Calculations on face-centered cubic Ag(111) on a rhombohedral GeTe(11-20) substrate with r2SCAN+rVV10 (remark: this method failed a lab check: work of separation) yield a work of separation of 1.09 J m-2. With r2SCAN+rVV10, we obtain for cubic HfO2(110) on a trigonal SiO2(10-10) substrate a shortest distance across the interface of 1.61 angstrom. Calculations on R-3c Ga2O3(0001) on R-3 ZnGeO3(0001) with r2SCAN+rVV10 with HSE06 band edges yield a ΔEv (Ga2O3 relative to ZnGeO3) of 0.409 eV and a ΔEc (Ga2O3 relative to ZnGeO3) of 0.580 eV. With r2SCAN+rVV10, we obtain for rhombohedral Ni3S2(10-11) on an orthorhombic Cu2CdGeS4(010) substrate a shortest distance across the interface of 2.29 angstrom and an interface dipole Δ of 0.0243 eV. With r²SCAN, we obtain for rock-salt hafnium nitride (Fm-3m) a net magnetization of 0.00 Bohr magnetons per atom. With r2SCAN+rVV10, we obtain for R-3m PtCoO2(0001) on P-62m Pt2Ge(11-21) a work of separation of 4.50 J m-2, a shortest distance across the interface of 2.43 angstrom and a work function of PtCoO2 minus that of Pt2Ge of -0.181 eV. With r2SCAN+rVV10 with HSE06 band edges, we obtain for orthorhombic MgB7(010) with a hexagonal Mg(10-11) overlayer (remark: this method failed a lab check: a barrier's change between two metals on one substrate) an n-type Schottky barrier of 0.826 eV and a p-type Schottky barrier of 1.33 eV. Calculations on zirconium titanium nitride (Zr3TiN) (P21/m) (partner: Mg(0001)) with r²SCAN yield a W_adh with Mg(0001) (DFT, r²SCAN) of 2.72 J m-2 and a r2SCAN wetting ratio with Mg(0001) of 2.228. With r2SCAN+rVV10, we obtain for cubic TiN(100) on an orthorhombic SrGd2O4(100) substrate a shortest distance across the interface of 1.97 angstrom and an interface dipole Δ of 1.56 eV. Calculations on hexagonal K3Bi(10-10) with an orthorhombic Cu2GeTe3(101) overlayer with r2SCAN+rVV10 with HSE06 band edges (remark: this method failed a lab check: a barrier's change between two metals on one substrate) yield an n-type Schottky barrier of 0.124 eV. Calculations on the NiSi/BAs(001) interface with r2SCAN with HSE06 band edges (remark: this method failed a lab check: a barrier's change between two contacts on one III–V crystal; this method failed a lab check: a barrier's change between two nitrides or other such compounds on Si or Ge) yield an n-type Schottky barrier of 1.33 eV and a p-type Schottky barrier of 0.429 eV. Calculations on rhombohedral LiRhO2(10-14) on a half-Heusler NbFeSb(100) substrate with r2SCAN+rVV10 yield a work of separation of 2.74 J m-2, a shortest distance across the interface of 1.78 angstrom and an interface dipole Δ of 0.686 eV. Calculations on the (102) face of intermetallic BaIrGa6 (P4/mmm) with r²SCAN yield a work function of 3.92 eV. Calculations on monolayer SnS contacted by Pt(100) with r2SCAN+rVV10 (remark: the sheet didn't stay whole) yield an energy per unit area to separate the interface into unrelaxed slabs of 2.44 J m-2, an interlayer distance of 2.14 angstrom, a work function Φ of the contact of 5.81 eV and a vacuum level (VL) shift due to the added sheet of -1.67 eV. Calculations on TiO2(112) (I41/amd) with a fcc Cu(100) overlayer with r2SCAN+rVV10 with HSE06 band edges (remark: this method failed a lab check: a barrier's change between two metals on one substrate) yield an n-type Schottky barrier of 0.219 eV and a p-type Schottky barrier of 3.37 eV. Calculations on monoclinic HgCdO2(11-1) on a cubic BaO(100) substrate with r2SCAN+rVV10 yield a work of separation of 0.573 J m-2, a shortest distance across the interface of 2.30 angstrom and an interface dipole Δ of 1.29 eV. With r2SCAN+rVV10, we obtain for hexagonal WS2(0001) on a cubic ZnSe(110) substrate a work of separation of 0.238 J m-2, a shortest distance across the interface of 3.46 angstrom and an interface dipole Δ of -0.0101 eV. With r²SCAN, we obtain for LiGeS2 (P-1) a density of 2.82 g/cm^3, an energy relative to the most stable decomposition products of 31 meV per atom and a cohesive energy of the solid of 3.66 eV/atom. Calculations on trigonal SrZn2As2(0001) with a hexagonal Mg(0001) overlayer with r2SCAN+rVV10 with HSE06 band edges (remark: this method failed a lab check: a barrier's change between two metals on one substrate) yield an n-type Schottky barrier of 0.748 eV and a p-type Schottky barrier of 0.340 eV. Calculations on the cubic BaZrO3(110)/cubic HfO2(110) interface, coincidence cell 3 with r2SCAN+rVV10 with HSE06 band edges yield a ΔEv (BaZrO3 relative to HfO2) of -0.487 eV and a ΔEc (BaZrO3 relative to HfO2) of -1.24 eV. With r2SCAN+rVV10, we obtain for face-centered cubic Pt(100) on an orthorhombic Zn2SnO4(001) [spinel (100)] substrate (remark: this method failed a lab check: work of separation) a work of separation of 1.92 J m-2. With r2SCAN+rVV10 with HSE06 band edges, we obtain for Pnma SrV2O6(001) on Fm-3m SrF2(110) a ΔEv (SrV2O6 relative to SrF2) of 1.94 eV and a ΔEc (SrV2O6 relative to SrF2) of -2.93 eV. With r2SCAN+rVV10 with HSE06 band edges, we obtain for the monoclinic Zn2V2O7(110)/hexagonal MoSe2(0001) interface a ΔEv (Zn2V2O7 relative to MoSe2) of -2.98 eV and a ΔEc (Zn2V2O7 relative to MoSe2) of -0.926 eV. With r2SCAN+rVV10 with HSE06 band edges, we obtain for the cubic CsF(100)/monoclinic As2Se3(010) interface a ΔEv (CsF relative to As2Se3) of -1.64 eV and a ΔEc (CsF relative to As2Se3) of 3.74 eV.